Q: What does B3LYP-D4/C-PCM with no outer waters give for Pb(C$_{2}$O$_{4}$)(OH)(H$_{2}$O)⁻ (aq) (distorted seesaw, singlet, ligand bound by 2 carboxyl O; ligand, in any protonation state: oxalate)?
A: The shortest bond length from Pb to the ligand's carboxyl O is 2.423 Å, the longest bond length from Pb to the ligand's carboxyl O is 2.433 Å, the bond length from Pb to hydroxide is 2.240 Å and the bond length from Pb to water is 2.784 Å.